First-principles data

HSEsol predicts that rhodium niobium oxide (RhNbO₄) (#113) has a computed minimum direct band gap of 2.87 eV, a bandgap calculated with spin–orbit coupling (SOC) of 2.72 eV, a crystallographic density D_x of 6.65 g/cc and an energy relative to competing phases of -42 meV/atom.
r2SCAN predicts that Fe2Rh3Al5 (P4/mmm) has a volume per atom of 12.9 Å³ per atom.
r2SCAN gives NbRe2Rh5 (Pmmn) a first-step mass gain due to S uptake of 4.9 %.
r2SCAN predicts that Fe₃N₂S (#44) has a crystallographic density D_x of 4.89 g/cc, an energy relative to competing phases of 54 meV/atom, an atomisation energy per atom of 4.65 eV per atom and a total density of states (TDOS) at E_F of 0.36 per eV per atom.